DFT results

Calculations on amorphous Si87Sr13 oxynitride with 22% N with DFT-HSE06 (remark: a learned potential made the glass) yield a calculated gap with tail states of 4.471 eV.
With DFT-HSE06, we obtain for non-crystalline Al0.46Si0.44Ti0.1O1.77 (remark: a learned potential made the glass) a calculated gap with tail states of 4.553 eV.
With DFT-r2SCAN, we obtain for non-crystalline silicon yttrium oxynitride (Y/(Si+Y) = 0.18, N/(N+O) = 0.09) (remark: a learned potential made the glass) a calculated gap with tail states of 3.650 eV.
With DFT-HSE06, we obtain for non-crystalline silicon scandium lanthanum oxynitride (Sc/(Si+Sc+La) = 0.24, La/(Si+Sc+La) = 0.19, N/(N+O) = 0.27) (remark: a learned potential made the glass) a calculated gap with tail states of 4.532 eV.
With DFT-HSE06, we obtain for non-crystalline silicon aluminum oxynitride (Al/(Si+Al) = 0.37, N/(N+O) = 0.27) (remark: a learned potential made the glass) a calculated gap with tail states of 4.727 eV.
Calculations on non-crystalline Si0.76Ta0.19Ti0.05O2.1 with DFT-HSE06 (remark: a learned potential made the glass) yield a calculated gap with tail states of 5.416 eV.
With DFT-r2SCAN, we obtain for amorphous Sr58Si37Ta5 oxynitride with 34% N (remark: a learned potential made the glass) a calculated gap with tail states of 2.600 eV.
Calculations on amorphous Al65Si35 oxynitride with 34% N with DFT-HSE06 (remark: a learned potential made the glass) yield a calculated gap with tail states of 4.308 eV.
Calculations on non-crystalline Sr0.5Si0.3Al0.2O1.4 with DFT-HSE06 (remark: a learned potential made the glass) yield a calculated gap with tail states of 5.056 eV.
Calculations on non-crystalline aluminum silicon oxynitride (Si/(Al+Si) = 0.43, N/(N+O) = 0.26) with DFT-HSE06 (remark: a learned potential made the glass) yield a calculated gap with tail states of 4.347 eV.
With DFT-r2SCAN, we obtain for non-crystalline silicon yttrium oxynitride (Y/(Si+Y) = 0.31, N/(N+O) = 0.29) (remark: a learned potential made the glass) a calculated gap with tail states of 3.744 eV.
With DFT-HSE06, we obtain for non-crystalline O-Ga (40 at.% Ga, balance O) (remark: a learned potential made the glass) a calculated gap with tail states of 3.75 eV.